At the DFT (PBEsol) level, LuFeSi [P4/nmm] shows a lowest optical phonon frequency at Γ (imaginary shown as negative) of 100.3 cm-1.

At the PET-OMat-S (machine-learned potential) level, TiTa3Co7Cu [P3m1] shows a lowest optical phonon frequency at Γ (imaginary shown as negative) of -34.72 cm-1.

According to PBEsol+D3(BJ), Au2CdSnS4 [I-42m] has a lowest optical phonon frequency at Γ (imaginary shown as negative) of -41.76 cm-1.

According to r2SCAN meta-GGA, Li₂AlBSe₄ [I4̄, #82] has a lowest optical phonon frequency at Γ (imaginary shown as negative) of 84.03 cm-1.

At the EAM (force field) level, W₂CoAg [Pmm2, #25] shows a lowest optical phonon frequency at Γ (imaginary shown as negative) of -42.68 cm-1.

According to r2SCAN meta-GGA, Cs2MgSnSe4 [I-42m] has a lowest optical phonon frequency at Γ (imaginary shown as negative) of 43.37 cm-1.

At the MACE-MPA-0 (machine-learned potential) level, PbZn₃S₂Se₂ [Cmm2, #35] shows a lowest optical phonon frequency at Γ (imaginary shown as negative) of 28.70 cm-1.

At the DFT (PBEsol) level, Cs₂AlH₅ [P4/mmm, #123] shows a lowest optical phonon frequency at Γ (imaginary shown as negative) of 54.32 cm-1.

According to r2SCAN meta-GGA, Pd₃Co₂ [Cmmm, #65] has a lowest optical phonon frequency at Γ (imaginary shown as negative) of -110.0 cm-1.

At the PET-OMat-S (machine-learned potential) level, Y2C3N6 [C2/m] shows a lowest optical phonon frequency at Γ (imaginary shown as negative) of 104.6 cm-1.

According to SevenNet-l3i5 (machine-learned potential), Cr2FeCo9N3 [P-3m1] has a lowest optical phonon frequency at Γ (imaginary shown as negative) of 50.05 cm-1.

According to DFT (PBEsol), AgGaGeSe₄ [I4̄, #82] has a lowest optical phonon frequency at Γ (imaginary shown as negative) of 51.07 cm-1.

According to HSE06 hybrid DFT, NbCoCu₄ [F4̄3m, #216] (remark: doubtful: a missing or small moment may come from starting with too little spin, or none) has a lowest optical phonon frequency at Γ (imaginary shown as negative) of 63.50 cm-1.

According to MACE-MPA-0 (machine-learned potential), Ba₃Bi₂Se₇ [I4/mmm, #139] has a lowest optical phonon frequency at Γ (imaginary shown as negative) of -46.69 cm-1.

According to r2SCAN meta-GGA, MnIr₂In₄ [R3̄m, #166] (remark: not the ground state) has a lowest optical phonon frequency at Γ (imaginary shown as negative) of 56.69 cm-1.

At the MACE-MPA-0 (machine-learned potential) level, Hf3Pd2Ni2P4 [Pm] shows a lowest optical phonon frequency at Γ (imaginary shown as negative) of 77.88 cm-1.

At the MACE-MPA-0 (machine-learned potential) level, Fe₂CoNi₉ [P4/mmm, #123] shows a lowest optical phonon frequency at Γ (imaginary shown as negative) of 111.1 cm-1.

According to MACE-MPA-0 (machine-learned potential), Hg₄S₃Se [P4̄m2, #115] has a lowest optical phonon frequency at Γ (imaginary shown as negative) of 16.31 cm-1.

According to DFT (PBEsol), Mn₄FePtPd₄ [P4mm, #99] (remark: not the ground state) has a lowest optical phonon frequency at Γ (imaginary shown as negative) of 56.68 cm-1.

At the PET-MAD-S 1.6+D3(BJ) (machine-learned potential) level, AgCd2GaS4 [I-42m] shows a lowest optical phonon frequency at Γ (imaginary shown as negative) of 40.64 cm-1.

At the PET-OMAD-S (machine-learned potential) level, GeIn₂Te₄ [I4̄m2, #119] shows a lowest optical phonon frequency at Γ (imaginary shown as negative) of -70.18 cm-1.

According to MACE-MPA-0 (machine-learned potential), Co₄InSn₂Sb [I4/mmm, #139] has a lowest optical phonon frequency at Γ (imaginary shown as negative) of -135.7 cm-1.

According to HSE06+D3(BJ), C₁₆H₃₀Si₂ [P1̄, #2] (at a pressure of 1 GPa) has a lowest optical phonon frequency at Γ (imaginary shown as negative) of 57.83 cm-1.

According to EAM (force field), Co₃AgCu₄ [Cm, #8] has a lowest optical phonon frequency at Γ (imaginary shown as negative) of 57.75 cm-1.

At the SevenNet-l3i5 (machine-learned potential) level, Sn₄CdS₄Te [I4/m, #87] shows a lowest optical phonon frequency at Γ (imaginary shown as negative) of -87.48 cm-1.

At the PET-OMat-S (machine-learned potential) level, Ga₆SbN₂As₅ [Cm, #8] shows a lowest optical phonon frequency at Γ (imaginary shown as negative) of 32.66 cm-1.

According to MACE-MPA-0 (machine-learned potential), CaGa2S4 [I422] has a lowest optical phonon frequency at Γ (imaginary shown as negative) of 67.45 cm-1.

According to DFT (PBEsol), La₂CoNiC [P4/mmm, #123] has a lowest optical phonon frequency at Γ (imaginary shown as negative) of -36.55 cm-1.

According to HSE06+D3(BJ), C₅H₁₂N₂S [P2₁/c, #14] (at a pressure of 1 GPa) has a lowest optical phonon frequency at Γ (imaginary shown as negative) of 45.52 cm-1.

According to MACE-MPA-0+D3(BJ) (machine-learned potential), RbLiTeBr4Cl2 [C2] has a lowest optical phonon frequency at Γ (imaginary shown as negative) of 15.43 cm-1.

According to optB88-vdW, carbonyl sulphide (COS) [R3m, #160] (at a pressure of 1.5 GPa) has a lowest optical phonon frequency at Γ (imaginary shown as negative) of 135.9 cm-1.

According to r2SCAN meta-GGA, La3O [P6322] has a lowest optical phonon frequency at Γ (imaginary shown as negative) of 41.69 cm-1.